compound, space group, theory, result
La₂ZnSi, Fm3̄m, BLYP, frequency of the lowest Γ-point optical mode (negative values denote imaginary frequencies) 114.5 cm^-1
ordered Ta₁.₅Nb₂.₅Au, Amm2, BEEF-vdW, ΔHf 0.0 eV/atom